Computed values

non-crystalline InGaZnO₄, O atom (neighbours Zn at 1.86 Å (which has 3 O), Ga at 1.87 Å (4 O), Ga at 1.91 Å (4 O); 2.46 Å from the defect) at an O vacancy (charge 0; the missing O was bonded to 2 Ga and 2 Zn; nearest metals Ga at 1.4 Å, Zn at 1.6 Å, Zn at 2.3 Å, Ga at 2.4 Å and Zn at 3.5 Å) by r2SCAN with half a core hole (remark: such values missed their lab check; a learned potential made the glass) → shift of the onset of the O K-edge absorption (relative to the same atom without the defect) 0.04 eV, shift of the centroid of the O K-edge absorption (relative to the same atom without the defect) -0.07 eV
a-In–Ga–Zn–O with cation ratio In:Ga:Zn = 1:1:2, hydroxyl's O at interstitial H (charge +1) by LAK with a full core hole on r2SCAN geometries (remark: such values missed their lab check; a learned potential made the glass; some sites include a lasting rearrangement of the glass) → shift of the onset of the O K-edge absorption (relative to the same atom without the defect, mean over the 3 sites where it's bonded to 1 Ga and 1 Zn) 1.81 eV, shift of the onset of the O K-edge absorption (relative to the same atom without the defect, mean over the 4 sites where it's bonded to 2 In and 1 Zn) 1.93 eV, shift of the onset of the O K-edge absorption (relative to the same atom without the defect, mean over the 3 sites where it's bonded to 1 In and 2 Zn) 1.99 eV, shift of the centroid of the O K-edge absorption (relative to the same atom without the defect, mean over 16 sites) 0.91 eV, shift of the centroid of the O K-edge absorption (relative to the same atom without the defect, lowest of 16 sites) 0.33 eV, shift of the centroid of the O K-edge absorption (relative to the same atom without the defect, highest of 16 sites) 1.25 eV
a-In–Ga–Zn–O with cation ratio In:Ga:Zn = 2:1:2, O atom (neighbours Zn at 1.97 Å (which has 4 O), In at 2.13 Å (6 O), Zn at 2.13 Å (4 O), In at 2.15 Å (5 O); 2.89 Å from the defect) at an O vacancy (charge +2; the missing O was bonded to 2 Ga and 1 Zn; nearest metals Zn at 2.1 Å, Ga at 2.3 Å, Ga at 2.8 Å, Zn at 3.1 Å and In at 3.1 Å) by LAK with a full core hole on r2SCAN geometries (remark: such values missed their lab check; a learned potential made the glass) → shift of the onset of the O K-edge absorption (relative to the same atom without the defect) -0.19 eV, shift of the centroid of the O K-edge absorption (relative to the same atom without the defect) 0.21 eV
a-In–Ga–Zn–O with cation ratio In:Ga:Zn = 3:1:2, O atom (neighbours Ga at 1.95 Å (which has 5 O), In at 2.05 Å (5 O), In at 2.15 Å (6 O), In at 2.35 Å (4 O); 2.9 Å from the defect) at an O vacancy (charge 0; the missing O was bonded to 3 In and 1 Zn; nearest metals Zn at 1.6 Å, In at 1.9 Å, In at 2.5 Å, In at 2.9 Å and In at 3.1 Å) by LAK with a full core hole on r2SCAN geometries (remark: such values missed their lab check; a learned potential made the glass; it may ionize in a larger cell) → shift of the onset of the O K-edge absorption (relative to the same atom without the defect) -0.06 eV, shift of the centroid of the O K-edge absorption (relative to the same atom without the defect) 0.07 eV